First-principles data

Task: estimate the PBEsol result for monoclinic LaHTeS (space group Pm).
Answer: bulk modulus 32 GPa

Task: estimate the PBEsol result for tetragonal W3VGeSi7 (space group P4mm).
Answer: bulk modulus 214 GPa

Task: estimate the PBEsol result for InBi (space group F-43m).
Answer: bulk modulus 36 GPa

Q: What does SevenNet-0 (machine-learned potential) give for orthorhombic CsInBr3 (space group Imm2)?
A: The bulk modulus is 4 GPa.

Task: estimate the MACE-MPA-0 (machine-learned potential) result for Y3InO6 (space group R3).
Answer: bulk modulus 140 GPa

Task: estimate the PBEsol result for tetragonal Rb2CdF2Br2 (space group I4/mmm).
Answer: bulk modulus 23 GPa

Q: What does HSE06 give for Sr5Sb2OTe (space group P4/mmm)?
A: The bulk modulus is 40 GPa.

Q: What does SevenNet-l3i5 (machine-learned potential) give for rhombohedral Y3Se2SF3 (space group R32)?
A: The bulk modulus is 93 GPa.